Crystal	Space group	Case	Method	Remark	Separation of the potassium–oxygen neighbours most extended by the load at 1% applied tensile strain [Å]	Separation of the potassium–oxygen neighbours most extended by the load at 2.5% applied tensile strain [Å]	Separation of the potassium–oxygen neighbours most extended by the load at 5% applied tensile strain [Å]	Separation of the potassium–oxygen neighbours most extended by the load at 7.5% applied tensile strain [Å]	Separation of the potassium–oxygen neighbours most extended by the load at 10% applied tensile strain [Å]	Separation of the potassium–oxygen neighbours most extended by the load at 12.5% applied tensile strain [Å]
cubic K1 O3 Ta1	Pm-3m	cubic perovskite, uniaxial tensile stress along [111], all other stress components zero	DFT (r2SCAN)	run without spin, though a magnetic state lies lower at the highest stress; past the first instability in r2SCAN	2.838	2.862	2.904	2.947	2.990	3.035